Calculated properties

| formula | space group | method | remark | highest-frequency Γ mode without LO–TO splitting [1/cm] |
|---|---|---|---|---|
| HfGaS | P4/nmm, no. 129 | DFT-PBEsol | without LO-TO splitting | 316 |
| AlInGaBAs$_{4}$ | Pm, no. 6 | vdW-DF2 | without LO-TO splitting | 492 |